{"formula": "niobium(III) nitride", "sg": "P-6m2, No. 187", "case": "Sn dopant on a N site", "xc": "DFT-r2SCAN", "QTAIM atomic charge q(Sn) [e]": -0.52, "magnetic moment on the Sn atom [μ_B]": 0, "Ω_rel [Å^3]": 20.8, "shortest tin-niobium distance [Å]": 2.45, "shortest tin-nitrogen distance [Å]": 2.96}
{"formula": "WN", "sg": "Pm-3m", "case": "Sn migration by the interstitial mechanism", "xc": "DFT-r2SCAN", "Bader atomic charge of tin in the transition-state configuration [e]": 0.11, "magnetic moment of Sn at the transition state [μ_B]": 0, "relaxation volume ΔV_rel at the transition state [Å^3]": 24.6, "d_min(Sn-W) at the TS [Å]": 2.43, "d_min(Sn-N) at the TS [Å]": 2.86}
{"formula": "hafnium diboride", "sg": "P6/mmm, No. 191", "case": "Sn hopping between interstitial positions", "xc": "DFT-r2SCAN", "Bader atomic charge of tin in the transition-state configuration [e]": -0.01, "magnetic moment of Sn at the transition state [μ_B]": 0, "relaxation volume ΔV_rel at the transition state [Å^3]": 35.8, "d_min(Sn-B) at the TS [Å]": 2.35, "d_min(Sn-Hf) at the TS [Å]": 2.58}
{"formula": "WC", "sg": "P-6m2", "case": "Sn migration by the vacancy mechanism, on W's site, paired with a vacancy of W", "xc": "DFT-r2SCAN", "Bader atomic charge of tin in the transition-state configuration [e]": 1.51, "magnetic moment of Sn at the transition state [μ_B]": 0, "relaxation volume ΔV_rel at the transition state [Å^3]": 5.2, "d_min(Sn-C) at the TS [Å]": 2.27, "d_min(Sn-W) at the TS [Å]": 2.83}
{"formula": "low-cristobalite SiO2 (101) facet terminated by single silanols at 4.9/nm²", "case": "Sn atom (in C6H18SbSi2Sn; bonded to Sb, and to O of the surface) of the adsorbed product of the step O-SnCl* + Sb(SiMe3)3 → O-Sn(Sb(SiMe3)2)* + SiMe3Cl (earlier: SnCl2 binds at O-H and loses Cl as HCl), surface coverage 0.61 nm⁻²", "xc": "r2SCAN on r2SCAN+rVV10 geometries", "remark": "the product may have lower forms; less sure, as electrons probably drifted into a level that the hole pulls down", "q_Bader(Sn) with the core hole (hole charge included) [e]": 1.14, "number of electrons gained by the adsorbate on core-hole formation from Bader analysis, which overestimates the charge transfer": 0.23}
{"formula": "tetragonal tin(II) oxide", "case": "H interstitial complexed with a Na dopant on a Sn site, defect charge of 0", "xc": "DFT-r2SCAN", "q_Bader(Sn) for one atom 3.3 Å from the defect center [e]": 1.33, "q_Bader(Sn) for one atom 3.4 Å from the defect center [e]": 1.31, "q_Bader(O) for one atom 3.7 Å from the defect center [e]": -1.32, "q_Bader(Sn) for one atom 3.7 Å from the defect center [e]": 1.27, "q_Bader(O) for one atom 3.8 Å from the defect center [e]": -1.31, "q_Bader(Sn) for one atom 3.9 Å from the defect center [e]": 1.32}
{"formula": "monoclinic HfO2", "sg": "P21/c", "case": "Mg on Hf's site next to Sn on Hf's site, charge -2, atom: Sn with 7 O at 2.05 to 2.47 Å, part of the defect", "xc": "DFT-r2SCAN", "ground-state partial charge on tin from Bader analysis [e]": 2.56}